formula  symmetry  functional  remark  result
Ca₃Y  Cmmm  PET-MAD-S 1.6 (machine-learned potential)  -  volume 39.7 Å³ per atom
Ti₅TaFe₆  Immm  SevenNet-l3i5 (machine-learned potential)  without LO-TO splitting  highest zone-center phonon frequency 266 cm⁻¹